Formula & Symmetry & System & Theory & Remark & Result \\
\hline
MgO & Fm-3m & Au migration by the interstitial mechanism, path: the lowest for long-range travel, charge +1 & DFT (PBEsol) & not checked against measurements & migration energy 0.39 eV; volume of migration, defined as +∂Em/∂p 0.5 Å^3; strain derivative of the migration barrier for biaxial strain in the (001) plane (tensile positive), minimum over orientations -30 meV/%; biaxial strain sensitivity of the activation energy for migration, (001) plane, tension positive, signed maximum over orientations 40 meV/%; min. dE_m/dε over orientations (uniaxial stress ∥ [110], tensile ε > 0) -16 meV/%; highest change in migration barrier per unit tensile strain over all orientations, uniaxial stress along [110] 38 meV/% \\
diffusion of the pair of substitutional Al and a vacancy on Si sites along the Σ5 (310)[001] symmetric tilt grain boundary in fluorite CoSi2 & - & - & DFT (PBEsol) & not checked against measurements; a lower path may exist & migration energy barrier in the [001] direction 2.06 eV; migration energy barrier in the [13̄0] direction 2.06 eV; lowest-direction migration energy relative to bulk 0.21 eV; migration barrier in the easiest direction minus the bulk's, plus the segregation energy -1.68 eV \\
diffusion of the O vacancy in bulk monoclinic ZrO2 & - & charge 0 & DFT (PBEsol) & the same calculation in r2SCAN missed its lab check; not relaxed in its magnetic state & Em 1.42 eV \\
tetragonal Ta₄N₅ & #87 & lithium diffusing interstitially & r2SCAN meta-GGA & not checked against measurements; the whole cell distorts, so it may depend on the cell's size; a lower path may be missing & diffusion barrier along [001] 5.32 eV; upper bound on the migration barrier for three-dimensional diffusion 5.40 eV; solution energy at the highest saddle point, relative to bulk Li 4.15 eV \\
diffusion of the pair of substitutional S and a vacancy on Si sites along the (011) twin boundary in C54 TiSi2 & - & with a the shortest axis and c the longest & RPBE & not checked against measurements & migration energy barrier in the [100] direction 1.49 eV; migration energy barrier in the [011̄] direction 1.49 eV; lowest-direction migration energy relative to bulk 0.61 eV; migration barrier in the easiest direction minus the bulk's, plus the segregation energy 0.01 eV \\
diffusion of the W vacancy along the (103)[010] symmetric tilt grain boundary in C11b WSi2 & - & - & DFT (PBEsol) & not checked against measurements & migration energy barrier in the [010] direction 4.31 eV; migration energy barrier in the [3̄01] direction 6.87 eV; lowest-direction migration energy relative to bulk -1.72 eV; migration barrier in the easiest direction minus the bulk's, plus the segregation energy -2.54 eV \\
orthorhombic MoN (molybdenum mononitride) & #62 & vacancy-assisted potassium migration, on the Mo site, paired with a V_Mo, axes b < c < a & PBEsol on r²SCAN geometries & not checked against measurements; the perfect host can distort, which makes this less sure; a structure wasn't relaxed in its final electronic state; activation energies built on it missed their lab check & diffusion barrier along [010] 3.16 eV; upper-bound migration barrier for diffusion in the (100) plane 3.37 eV; upper bound on the migration barrier for three-dimensional diffusion 3.80 eV; peak energy of the highest impurity–vacancy exchange step, measured from the most strongly bound impurity–vacancy pair 0.13 eV \\
hexagonal TaB₂ (tantalum diboride) & #191 & germanium diffusing interstitially & r2SCAN meta-GGA & not checked against measurements; the ideal crystal is unstable in this method & migration barrier within the (001) plane 3.03 eV; upper bound on the migration barrier for three-dimensional diffusion 3.99 eV; solution energy at the highest saddle point, relative to bulk Ge 12.89 eV; energy of the true interstitial relative to the lowest-energy configuration, in which it occupies a host site 3.38 eV; migration barrier for purely interstitial diffusion, without occupying a host lattice site 0.49 eV \\